- CaScCu₂Ge₂ [P3̄m1, #164]: PBEsol bulk modulus 79 GPa